Simulation summary

- CoGa2O6 [No. 58], non-spin-polarized: r²SCAN density of states within about 0.4 eV of the Fermi energy 0.904 states/eV per atom, relative energy (reference: run with ferromagnetic initial moments) 686.8 meV per Co atom
- C10H6Br2AgI4N2 [No. 2]: rVV10 (remark: doubtful: a missing or small moment may come from starting with too little spin, or none) density of states within about 0.4 eV of the Fermi energy 0.123 states/eV per atom
- Zr3TiPd12 [No. 164]: r²SCAN density of states within about 0.4 eV of the Fermi energy 0.256 states/eV per atom
- La2Y3PdPt [No. 2], +1.5% biaxial (001) strain at constant perpendicular cell length: GGA-PBEsol density of states within about 0.4 eV of the Fermi energy 1.192 states/eV per atom, energy relative to the unstrained structure 4.537 meV atom⁻¹, direction-averaged in-plane stress σip (positive for tension) 1.743 GPa
- Lu2NO [No. 227]: r²SCAN density of states within about 0.4 eV of the Fermi energy 0.220 states/eV per atom, E − E(R-3m ordering) 0.413 meV atom⁻¹
- Sc3As4 [No. 220]: MS0 density of states within about 0.4 eV of the Fermi energy 0.592 states/eV per atom
- Fe3B [No. 121], +1.5% (001) biaxial strain: r²SCAN density of states within about 0.4 eV of the Fermi energy 0.558 states/eV per atom, spin polarization near the Fermi level -31.28 %, max. atomic spin moment ms 2.481 Bohr magnetons
- Ge7Si4C3 [No. 160], +0.8% (0001) biaxial strain: GFN1-xTB (tight binding) density of states within about 0.4 eV of the Fermi energy 0.132 states/eV per atom
- MoPt2Al4 [No. 166]: HSE density of states within about 0.4 eV of the Fermi energy 0.497 states/eV per atom
- Ba3V2O6 [I4/mmm]: r²SCAN density of states within about 0.4 eV of the Fermi energy 0.400 states/eV per atom, spin polarization near the Fermi level 84.39 %
- Ta6Pt7 [No. 166]: LDA density of states within about 0.4 eV of the Fermi energy 0.789 states/eV per atom
- La2IrO5 [I4/m], +0.8% biaxial strain in the (100) plane: GGA-PBEsol density of states within about 0.4 eV of the Fermi energy 0.588 states/eV per atom, energy relative to the unstrained structure 1.321 meV atom⁻¹, direction-averaged in-plane stress σip (positive for tension) 1.882 GPa
- Nb6MoNi5 [No. 71]: r²SCAN density of states within about 0.4 eV of the Fermi energy 1.108 states/eV per atom
- Ga8C4S2TeSe [No. 44]: HSE density of states within about 0.4 eV of the Fermi energy 0.204 states/eV per atom
- Cs2CrClBr5 [No. 107], FM state: AM05 density of states within about 0.4 eV of the Fermi energy 0.900 states/eV per atom, spin polarization near the Fermi level 49.44 %, max. atomic spin moment ms 2.248 Bohr magnetons
- Co6AlGaSi4 [No. 191]: GGA-PBEsol density of states within about 0.4 eV of the Fermi energy 0.776 states/eV per atom, GH 111.5 GPa, Young's modulus (Voigt–Reuss–Hill average) 279.9 GPa, elastic constant C11 342.9 GPa, elastic constant C12 119.8 GPa, elastic constant C13 106.8 GPa
- Ce2Au2O2TeS [No. 74]: r²SCAN+SOC density of states within about 0.4 eV of the Fermi energy 0.845 states/eV per atom, max. atomic spin moment ms 0.548 Bohr magnetons, largest magnitude of the atomic orbital moment μL 0.107 Bohr magnetons
- TaIr3 [No. 166]: r²SCAN density of states within about 0.4 eV of the Fermi energy 0.365 states/eV per atom, GH 210.6 GPa, Young's modulus (Voigt–Reuss–Hill average) 526.3 GPa, energy difference ΔE with respect to the Pm-3m phase 7.04 meV atom⁻¹, isotropic Poisson ratio (VRH) 0.249, polycrystalline longitudinal sound velocity 5.451 km s⁻¹
- AgRu2Al3In [No. 38]: LDA density of states within about 0.4 eV of the Fermi energy 0.437 states/eV per atom
- Ag10Au2In3Bi [No. 47]: AM05 density of states within about 0.4 eV of the Fermi energy 0.318 states/eV per atom
- Ti6NbAl5 [No. 10], under +4.5% shear between [100] and [010]: GGA-PBEsol density of states within about 0.4 eV of the Fermi energy 0.842 states/eV per atom, energy relative to the unstrained structure 9.065 meV atom⁻¹, shearing stress (τ) 4.029 GPa
- IrCo2PdGa4 [No. 5]: HSEsol density of states within about 0.4 eV of the Fermi energy 0.254 states/eV per atom, spin polarization near the Fermi level -3.58 %, max. atomic spin moment ms 1.654 Bohr magnetons
- Co4CuSe8 [No. 216], +1% (111) biaxial strain: SCAN density of states within about 0.4 eV of the Fermi energy 0.462 states/eV per atom
- Ru2PdNi3GeSi2 [Ama2], at 6 GPa: mBEEF density of states within about 0.4 eV of the Fermi energy 0.548 states/eV per atom
- Ti2Pt3S4Se6 [No. 156], at p = 8 GPa: GFN1-xTB (tight binding) density of states within about 0.4 eV of the Fermi energy 0.995 states/eV per atom
- CoNiAl12 [P-1]: WC density of states within about 0.4 eV of the Fermi energy 0.409 states/eV per atom
- Hf2TiPd2Ni2Bi4 [No. 6], at p = 8 GPa: GGA-PBEsol density of states within about 0.4 eV of the Fermi energy 0.569 states/eV per atom
- MnFeCu2Te4 [No. 111]: BEEF-vdW density of states within about 0.4 eV of the Fermi energy 0.590 states/eV per atom, max. atomic spin moment ms 3.504 Bohr magnetons
- Hf5Se9Te [P3m1], +2% biaxial strain in the (0001) plane: TM density of states within about 0.4 eV of the Fermi energy 0.176 states/eV per atom
- SrCa2Cu9 [No. 166], -1% (0001) biaxial strain: EV93 density of states within about 0.4 eV of the Fermi energy 0.454 states/eV per atom
- Mn5Ni6Si [No. 71]: r²SCAN density of states within about 0.4 eV of the Fermi energy 0.417 states/eV per atom, spin polarization near the Fermi level -17.49 %, max. atomic spin moment ms 3.857 Bohr magnetons
- NbMoO5 [P4/nmm]: GGA-PBEsol density of states within about 0.4 eV of the Fermi energy 0.303 states/eV per atom